HSE06 run on orthorhombic-I O2Zr, (121) surface plane, terminated by O over 4 O, from the bulk band edges finished: E_vac − E_CBM = 2.8 eV [measured: O2Zr (phase not stated): electron affinity = 2.5 eV]
r2SCAN with HSE06 band edges run on AgS3Ta (Cmcm, orthorhombic), point defect Sr_Ag finished: ε(+/0) − E_v = 0.36 eV, donor ionization energy (+/0) = 0.03 eV
HSE06 run on DyCl3 (Cmcm), (010) surface, ending in Cl over 2 Cl, from the bulk band edges (remark: 4f levels left out) finished: E_vac − E_VBM = 8.4 eV
r2SCAN+U run on perovskite CrO3Tl, (010) surface plane, terminated by TlO over O, from the bulk band edges finished: E_vac − E_VBM = 5.0 eV
r2SCAN+rVV10 with HSE06 band edges run on YPSe3S (P-1), Se vacancy, site 2i at 0.12 0.53 0.77 (remark: further charges may be stable) finished: 0–0 transition energy for electron capture starting from charge state +1 = 1.60 eV, relaxation energy E_rel (electron capture, initial charge +1) = 0.65 eV, average phonon energy for electron capture in charge state +1 = 33 meV, lower-bound estimate of the Huang–Rhys parameter S for electron trapping in charge state +1 = 19.5, classical electron capture barrier ΔE_b (initial charge +1) = 0.34 eV, emission peak energy for radiative electron capture in charge state +1 = 0.95 eV
r2SCAN+rVV10 run on BaBi2Pd2 (P2_1/m, monoclinic), (001) surface plane, terminated by half a plane of Ba over Bi finished: E_vac − E_F = 2.1 eV
r2SCAN with HSE06 band edges run on beta-Al2Ca3N4, point defect Al_Ca, crystallographic site 4e at (0, 0.1, 0.25), synthesis conditions most favoring the defect finished: formation energy ΔE_f with the Fermi level at the center of the bandgap = 1.87 eV
r2SCAN with HSE06 band edges run on Al2GeSe (I-42d, tetragonal), point defect N_Ge, in the growth limit that most favours this defect finished: formation energy ΔE_f with the Fermi level at the center of the bandgap = 2.41 eV
r2SCAN run on C49 Si2Ti (Cmcm, orthorhombic), isolated P solute atom (remark: it replaces Si) finished: heat of solution ΔH_sol at the solubility limit = 0.91 eV, solute-induced volume change = -1.1 Å³ per solute atom
r2SCAN run on B12F12K2 (C2/c, monoclinic), (011) surface plane, terminated by F (out of B2F) over half a plane of F, F (out of 3 F), B, B, BF, F, 2 F (out of 3 F), half a plane of F, 2 B (out of B2F) and BF, from the bulk band edges finished: E_vac − E_VBM = 7.5 eV
r2SCAN run on B2CeOs2 (Fddd, orthorhombic), (001) surface plane, terminated by Os over CeB2 finished: local magnetic moment of the topmost Ce atoms = 0.72 μB
r2SCAN with HSE06 band edges run on CuGaHg2S4 (I-4, tetragonal), point defect Ga_Cu, in the growth limit that most favours this defect (remark: further charges may be stable) finished: formation energy ΔE_f with the Fermi level at the center of the bandgap = -0.09 eV
r2SCAN+rVV10 with HSE06 band edges run on WZ AsIn, point defect In_As, in the growth limit that most favours this defect finished: formation energy in the +4 charge state with the Fermi level at the valence band maximum = 2.52 eV, formation energy in the +3 charge state with the Fermi level at the valence band maximum = 2.29 eV, formation energy in the +2 charge state with the Fermi level at the valence band maximum = 1.90 eV, formation energy in the +1 charge state with the Fermi level at the valence band maximum = 1.55 eV, formation energy in the 0 charge state with the Fermi level at the valence band maximum = 1.81 eV, formation energy in the -1 charge state with the Fermi level at the valence band maximum = 2.35 eV
r2SCAN run on Au4Mn (I4/m, tetragonal) finished: ΔE_f = -0.2 eV per atom
r2SCAN run on AgC2O6Y (C2/c, monoclinic), (11-1) surface plane, terminated by YCO2 over O finished: filled surface-state level above E_v = 0.25 eV, mean in-plane tensile surface stress = 2.0 N/m
r2SCAN with HSE06 band edges run on AlAsSZn (R3m, rhombohedral), point defect N_S, in the growth limit that most favours this defect finished: formation energy in the 0 charge state with the Fermi level at the valence band maximum = 3.14 eV, formation energy in the -1 charge state with the Fermi level at the valence band maximum = 3.22 eV